Simulation summary

orthorhombic HfGeSi2O8 (Cmm2, #35) | SevenNet-0 (machine-learned potential) | formation energy from the elements: -2.5 eV atom⁻¹
orthorhombic Co2RhHf3 (Cmmm, #65) | SevenNet-l3i5 (machine-learned potential) | formation energy from the elements: -0.6 eV atom⁻¹